{"formula": "W2Al", "sg": "I4/mmm, No. 139", "case": "on the lattice of V2Al", "xc": "rev-vdW-DF2", "theoretical band gap [eV]": 0.0}
{"formula": "ordered CdAs1.25P0.75", "sg": "P2, No. 3", "xc": "PBEsol", "theoretical band gap [eV]": 0.4}